DFT results

Crystal & Symmetry & Case & Functional & Result \\
\hline
LuNO$_{5}$H$_{2}$ & P2$_{1}$ & - & DFT-HSE06 & calculated smallest valence-to-conduction band separation at the same k-point 5.61 eV; bandgap calculated with spin–orbit coupling (SOC) 5.56 eV \\
Mg$_{2}$CaSr$_{3}$Ba$_{2}$Si$_{4}$O$_{16}$ & P3m1 & - & DFT-r2SCAN & m$_{e}$* (DOS) 0.44 m_e; N$_{C}$ (300 K) 7.3e+18 cm^-3; ΔE to next CB 0.39 eV; m$_{h}$* 5.7 m_e; m*$_{DOS}$,h 8.4 m_e; hole effective density of states (Nv) at room temperature 6.2e+20 cm^-3 \\
ZnPdSc$_{2}$ & P4/mmm & - & DFT-r2SCAN & K$_{0}$ 101 GPa \\
IrMg$_{2}$ & Cmcm & - & DFT-r2SCAN & density of states at the Fermi energy including spin-orbit interaction 0.28 per eV per atom; SOC-corrected cohesive energy 3.60 eV atom⁻¹ \\
CaSrN$_{4}$ & C2 & - & DFT-r2SCAN & d ln M/d ln V 1.18; hydrostatic bulk modulus 68.3 GPa \\
La2Sn5 & Cmmm & - & DFT-r2SCAN & average net Bader charge per La atom 1.35 e; average net Bader charge per Sn atom -0.54 e \\
BaK$_{2}$Br$_{6}$ & P-1 & - & r2SCAN+rVV10 & valence-band separation E$_{v1}$ − E$_{v2}$ 0.11 eV \\
Gd$_{6}$H$_{2}$C$_{3}$O & C2/m & 155Gd Mössbauer resonance & DFT-r2SCAN & average isomer shift relative to the SmPd$_{3}$ source 0.35 mm/s \\
KLiNp$_{2}$Cl$_{8}$ & P-1 & - & r2SCAN+U & VBM offset between the two spin channels 2.02 eV; opposite-spin conduction band edge above the CBM 0.75 eV \\
Ag$_{2}$Rb$_{3}$CsSb$_{2}$ & Pm & - & r2SCAN+rVV10 & hydrostatic pressure coefficient of the energy gap -11.1 meV/GPa; calculated band-gap deformation potential dE_g/d ln V 0.20 eV; calculated V(∂E$_{g}$^dir/∂V) 0.17 eV; hydrostatic bulk modulus 18.2 GPa \\
AgAuC4S4O12F12 & C2/c & - & r2SCAN+rVV10 & NN C–F separation 1.32 Å; NN S–O separation 1.43 Å; NN Au–O separation 2.00 Å; NN Ag–O separation 2.40 Å \\
TmMgGa & P-62m & - & DFT-r2SCAN & number of electrons in occupied 5d states per Tm atom 2.2; occupied Tm 5d band center relative to the Fermi level -2.11 eV; number of electrons in occupied 4s states per Ga atom 1.3; occupied Ga 4s band center relative to the Fermi level -6.65 eV; number of electrons in occupied 4p states per Ga atom 3.1; occupied Ga 4p band center relative to the Fermi level -2.13 eV \\
C5H8AgBrN2 & C2/c & - & r2SCAN+rVV10 & K$_{0}$ 13 GPa \\
VTaO$_{4}$ & P2/c & - & r2SCAN+U & average Bader volume per Ta atom 9.1 Å^3; average Bader volume per V atom 8.0 Å^3; average Bader volume per O atom 12.2 Å^3 \\
TiLi$_{3}$KO$_{4}$ & P-1 & - & DFT-r2SCAN & average Bader volume per K atom 17.0 Å^3; average Bader volume per Li atom 3.1 Å^3; average Bader volume per Ti atom 8.2 Å^3; average Bader volume per O atom 17.7 Å^3 \\
C$_{22}$H$_{8}$F$_{14}$N$_{2}$O$_{4}$ & P-1 & - & r2SCAN+rVV10 & average Bader volume per C atom 7.3 Å^3; average Bader volume per H atom 5.8 Å^3; average Bader volume per O atom 17.3 Å^3; average Bader volume per N atom 11.0 Å^3; average Bader volume per F atom 14.1 Å^3 \\